Computed values

## a-In–Ga–Zn–O with cation ratio In:Ga:Zn = 2:2:1, O atom (bonded to 2 In and 1 Ga at 1.88 to 2.23 Å), defect-free, quenched sample 1
r2SCAN results
remark: such values missed their lab check; a learned potential made the glass; the sign means little, as η is near 1
electric quadrupole coupling constant C_Q of the O-17 nucleus: -4.28 MHz
electric field gradient asymmetry parameter: 0.95

## the reaction Ru(C2H5)* + O* → Ru(CH3CH)* + OH* on Ru(0001)
optB88-vdW//rev-vdW-DF2 results
remark: the same calculation in rev-vdW-DF2 missed its lab check
reaction barrier referenced to the separately adsorbed reactants: 1.42 eV